| crystal | method | remark | single-path hopping rate in the most favorable direction at 25 °C [s⁻¹] | single-path hopping rate in the most favorable direction at 100 °C [s⁻¹] | single-path hopping rate in the most favorable direction at 250 °C [s⁻¹] | single-path hopping rate in the most favorable direction at 400 °C [s⁻¹] |
|---|---|---|---|---|---|---|
| a single N adatom on Rh(111) | transition-state theory on RPBE with PBEsol's prefactor | the same calculation in r2SCAN+rVV10 missed its lab check on barriers | 48 | 9100 | 3.6e+06 | 1e+08 |
| C adatom on Re(0001) | transition-state theory on PBEsol with r2SCAN+rVV10's prefactor | the same calculation in r2SCAN+rVV10 missed its lab check on barriers | 150000 | 5.5e+06 | 3.4e+08 | 3.4e+09 |
| single Co adatom on Ru(0001) with Ga in a quarter of its top layer | transition-state theory on PBEsol | not checked against measurements; a lower route may have been missed; the added element's arrangement is assumed | 73 | 10000 | 2.8e+06 | 6.2e+07 |
| single B adatom on bare W-terminated WC(0001) | transition-state theory on r2SCAN+rVV10 | this method missed its lab check on barriers | 7.5e+09 | 2.9e+10 | 1.4e+11 | 3.3e+11 |